Computed values

[r2SCAN with HSE06's shift] amorphous SnZnHfOx (Sn:Zn:Hf = 38:33:29) (remark: a learned potential made the glass): RI at 633 nm = 2.039
[r2SCAN with HSE06's shift] amorphous Si:H (24 at.% H, density 2.107 g/cm³) (remark: a learned potential made the glass; this method failed a lab check: refractive index): RI at 633 nm = 3.791
[r2SCAN with HSE06's shift] amorphous indium gallium tin oxide (In0.48Ga0.32Sn0.2O1.6) (remark: a learned potential made the glass): RI at 633 nm = 2.058
[r2SCAN with HSE06's shift] amorphous In59Ga30Ge11 oxide (remark: a learned potential made the glass): RI at 633 nm = 2.015
[r2SCAN with HSE06's shift] amorphous Si0.443C0.139N0.418:H (21 at.% H, density 2.658 g/cm³) (remark: a learned potential made the glass; this method failed a lab check: refractive index): RI at 633 nm = 2.167
[r2SCAN with HSE06's shift] amorphous indium tin zinc oxide (In0.54Sn0.25Zn0.21O1.52) (remark: a learned potential made the glass): RI at 633 nm = 2.118
[r2SCAN with HSE06's shift] amorphous ZnGaSnOx (Zn:Ga:Sn = 65:19:16) (remark: a learned potential made the glass): RI at 633 nm = 2.013
[r2SCAN with HSE06's shift] amorphous In62Zn25Si13 oxide (remark: a learned potential made the glass): RI at 633 nm = 2.007